DFT results

According to optB88-vdW, rhombohedral Pt₃Pd₅ [R-3m, No. 166] (keeping the Pt₃Ag₅ lattice) (remark: doubtful) has a density of electronic states g(E) within roughly 0.2 eV on either side of the Fermi level of 2.299 states/eV per atom. According to HISS, Ag2Cu3In [P-62m] has a density of electronic states g(E) within roughly 0.2 eV on either side of the Fermi level of 0.236 states/eV per atom. According to r2SCAN+rVV10, tetragonal Ta₄ON [I-4m2, No. 119] (keeping the Ta₄CN lattice) has a density of electronic states g(E) within roughly 0.2 eV on either side of the Fermi level of 0.411 states/eV per atom. According to PBEsol, tetragonal Zr₂Ti₂PbSb [I4mm, No. 107] has a density of electronic states g(E) within roughly 0.2 eV on either side of the Fermi level of 0.842 states/eV per atom, a Hill shear modulus of 52.78 GPa, a Young's modulus (Voigt–Reuss–Hill average) of 138.0 GPa, a single-crystal elastic constant C11 of 154.8 GPa, a single-crystal elastic constant C12 of 103.2 GPa and a single-crystal elastic constant C13 of 90.71 GPa. According to LDA, 1T-PtSe₂ (applied [11-20]–[0001] shear of +2.25%) (remark: doubtful: it relaxed to a cell whose proportions differ from the given one's by over 8%) has a density of electronic states g(E) within roughly 0.2 eV on either side of the Fermi level of 0.277 states/eV per atom, a mean Fermi velocity ⟨vF⟩ of 4.746 10⁵ m/s, a ΔE vs. the undeformed cell of 1.509 meV atom⁻¹ and a shearing stress of 1.089 GPa. At the PBEsol level, rhombohedral Ca₂PtNi₃ [R-3m, No. 166] shows a density of electronic states g(E) within roughly 0.2 eV on either side of the Fermi level of 0.869 states/eV per atom, a Hill shear modulus of 53.83 GPa, a Young's modulus (Voigt–Reuss–Hill average) of 140.2 GPa, a single-crystal elastic constant C11 of 185.0 GPa, a single-crystal elastic constant C12 of 77.77 GPa and a single-crystal elastic constant C13 of 82.68 GPa. At the r2SCAN level, hexagonal BaPdSn [P6₃/mmc, No. 194] shows a density of electronic states g(E) within roughly 0.2 eV on either side of the Fermi level of 1.022 states/eV per atom. According to WC, AgCu8 [I4/mmm] (remark: doubtful: the k-mesh, or the interpolation on it, may be too coarse) has a density of electronic states g(E) within roughly 0.2 eV on either side of the Fermi level of 0.303 states/eV per atom. At the PBEsol level, YB6 [Pm-3m] shows a density of electronic states g(E) within roughly 0.2 eV on either side of the Fermi level of 0.121 states/eV per atom. At the PBEsol level, rhombohedral HgBiAs [R3m, No. 160] (keeping the HgSbAs lattice) shows a density of electronic states g(E) within roughly 0.2 eV on either side of the Fermi level of 0.352 states/eV per atom and a mean Fermi velocity ⟨vF⟩ of 7.947 10⁵ m/s. According to HSE06, B27 TiSi (+1.6% equibiaxial strain in (100), other strain components zero) has a density of electronic states g(E) within roughly 0.2 eV on either side of the Fermi level of 0.190 states/eV per atom, a ΔE vs. the undeformed cell of 8.920 meV atom⁻¹ and an average in-plane normal stress (+ tensile, − compressive) of 5.917 GPa. At the optB86b-vdW level, rhombohedral Ga₃B₂P₃Sb₂ [R3m, No. 160] (biaxially strained by -0.5% in the (0001) plane) shows a density of electronic states g(E) within roughly 0.2 eV on either side of the Fermi level of 0.119 states/eV per atom. According to AM05, tetragonal In₂Al [P4/mmm, No. 123] has a density of electronic states g(E) within roughly 0.2 eV on either side of the Fermi level of 0.438 states/eV per atom. At the optB88-vdW level, Fe7Al2 [P-3m1] (+3.6% biaxial strain in the (0001) plane, other dimensions held) shows a density of electronic states g(E) within roughly 0.2 eV on either side of the Fermi level of 0.752 states/eV per atom, a spin polarisation near the Fermi level of -25.96 % and a max. atomic spin moment ms of 2.433 μ_B. At the OFR2 level, orthorhombic InAu₂Sb [Pmmm, No. 47] (remark: doubtful) shows a density of electronic states g(E) within roughly 0.2 eV on either side of the Fermi level of 0.384 states/eV per atom. At the PBEsol level, B2 ZnMn [Pm-3m, No. 221] shows a density of electronic states g(E) within roughly 0.2 eV on either side of the Fermi level of 0.549 states/eV per atom, a mean Fermi velocity ⟨vF⟩ of 3.023 10⁵ m/s, a spin polarisation near the Fermi level of -52.51 % and a max. atomic spin moment ms of 2.815 μ_B. As measured, Mn0.50Zn0.50 (alloy, β1, CsCl type, Pm-3m) has an ordered moment of 3.4 μB (for Mn, canted, total Mn moment, neutron diffraction). At the optB88-vdW level, LiPtF6 [R-3] shows a density of electronic states g(E) within roughly 0.2 eV on either side of the Fermi level of 1.024 states/eV per atom. At the MS2 level, Cu3Pt [Pm-3m] shows a density of electronic states g(E) within roughly 0.2 eV on either side of the Fermi level of 0.532 states/eV per atom. According to r2SCAN, tetragonal Nb₅In [P4/mmm, No. 123] has a density of electronic states g(E) within roughly 0.2 eV on either side of the Fermi level of 0.751 states/eV per atom, an orientationally averaged unscreened plasma frequency of 4.576 eV, a Drude plasma frequency for light polarized in the basal plane of 4.989 eV, a c-axis unscreened plasma energy of 3.608 eV, an orientation-averaged ρλ product of 11.05 10⁻¹⁶ Ω m² and a ρ0λ within the basal plane of 9.487 10⁻¹⁶ Ω m². According to SCAN, orthorhombic ZrVIr [Imma, No. 74] has a density of electronic states g(E) within roughly 0.2 eV on either side of the Fermi level of 0.682 states/eV per atom. According to PBEsol, Pt2AgGa [P4/mmm] has a density of electronic states g(E) within roughly 0.2 eV on either side of the Fermi level of 0.231 states/eV per atom, a mean Fermi velocity ⟨vF⟩ of 10.51 10⁵ m/s, a Hill shear modulus of 58.41 GPa, a Young's modulus (Voigt–Reuss–Hill average) of 159.1 GPa, a single-crystal elastic constant C11 of 291.3 GPa and a single-crystal elastic constant C12 of 121.2 GPa. According to AM05, tetragonal AgNiSn [P4₂/mmc, No. 131] has a density of electronic states g(E) within roughly 0.2 eV on either side of the Fermi level of 0.458 states/eV per atom. According to LDA, monoclinic NbPt₂S₃Se₃ [Cm, No. 8] has a density of electronic states g(E) within roughly 0.2 eV on either side of the Fermi level of 0.352 states/eV per atom. At the AM05 level, tetragonal ZrHfRu [I4mm, No. 107] shows a density of electronic states g(E) within roughly 0.2 eV on either side of the Fermi level of 1.024 states/eV per atom, a mean Fermi velocity ⟨vF⟩ of 3.063 10⁵ m/s, an orientationally averaged unscreened plasma frequency of 4.398 eV, a Drude plasma frequency for light polarized in the basal plane of 4.912 eV, a c-axis unscreened plasma energy of 3.127 eV and an orientation-averaged ρλ product of 9.777 10⁻¹⁶ Ω m².